First-principles data

cobalt adatom on molybdenum (110)
functional: r²SCAN+rVV10
remark: functionals disagree on its spin
d<sub>min</sub>(adatom–Mo) at the saddle point of the lowest-energy hopping path: 2.40 Å
adatom height at the transition state of the easiest hop, relative to the clean surface's outermost atom: 1.92 Å
QTAIM (Bader) charge at the saddle point of the lowest-barrier hop: -0.16 e
abs(μ<sub>spin</sub>) on the adatom (Hirshfeld, easiest-hop saddle): 2.02 μ_B